When SrPbTi2O6 (P4mm, tetragonal) is calculated with PBE+U (remark: doubtful), the hole mass (harmonic mean over directions) is 1.488 m_e. When orthorhombic tridymite (SiO2) (C2221) (-4.5% uniaxial strain along [010]) is calculated with PBE, the energy relative to the unstrained cell is 6.535 meV/atom and the uniaxial stress, positive in tension is -2.829 GPa.